C2H10Cl4CuN2 (P21/c) by r2SCAN+rVV10 => nitrogen electric field gradient (V$_{zz}$) 2.24 ×10²¹ V/m², EFG asymmetry parameter η at the N site 0.16, absolute value of eQV_zz/h at the nitrogen nucleus 1.11 MHz, highest N NQR frequency 0.874 MHz, copper electric field gradient (V$_{zz}$) -10.4 ×10²¹ V/m², EFG asymmetry parameter η at the Cu site 0.03
K$_4$PdAs$_2$S$_8$ (P-1, #2) by r2SCAN+rVV10 => arsenic electric field gradient (V$_{zz}$) 5.35 ×10²¹ V/m², EFG asymmetry parameter η at the As site 0.99, absolute value of eQV_zz/h at the arsenic nucleus 40.3 MHz, highest As NQR frequency 23.2 MHz
K2Mg(CO3)2 (R-3m) by r2SCAN => potassium electric field gradient (V$_{zz}$) 2.11 ×10²¹ V/m², EFG asymmetry parameter η at the K site 0.00, absolute value of eQV_zz/h at the potassium nucleus 3.07 MHz, highest K NQR frequency 1.53 MHz, magnesium electric field gradient (V$_{zz}$) 0.55 ×10²¹ V/m², EFG asymmetry parameter η at the Mg site 0.00
LiEu$_3$SiO$_4$Cl$_3$ (Pmna, #53) by r2SCAN => silicon electric field gradient (V$_{zz}$) 0.49 ×10²¹ V/m², EFG asymmetry parameter η at the Si site 0.63
Ba$_3$In$_3$Al$_2$ (Cmcm, #63) by r2SCAN => aluminum electric field gradient (V$_{zz}$) -0.20 ×10²¹ V/m², EFG asymmetry parameter η at the Al site 0.50, absolute value of eQV_zz/h at the aluminum nucleus 0.726 MHz, highest Al NQR frequency 0.209 MHz
pyrochlore Mn$_2$Sc$_2$O$_7$ by r2SCAN+U => manganese electric field gradient (V$_{zz}$) 3.64 ×10²¹ V/m², EFG asymmetry parameter η at the Mn site 0.00, absolute value of eQV_zz/h at the manganese nucleus 29.0 MHz, highest Mn NQR frequency 8.71 MHz, scandium electric field gradient (V$_{zz}$) -4.89 ×10²¹ V/m², EFG asymmetry parameter η at the Sc site 0.00
CaSc3In4 (R-3m) by r2SCAN => calcium electric field gradient (V$_{zz}$) 0.45 ×10²¹ V/m², EFG asymmetry parameter η at the Ca site 0.00, absolute value of eQV_zz/h at the calcium nucleus 0.444 MHz, highest Ca NQR frequency 0.095 MHz
CaAgAs (P4/nmm) by r2SCAN => arsenic electric field gradient (V$_{zz}$) 10.9 ×10²¹ V/m², EFG asymmetry parameter η at the As site 0.00, absolute value of eQV_zz/h at the arsenic nucleus 82.2 MHz, highest As NQR frequency 41.1 MHz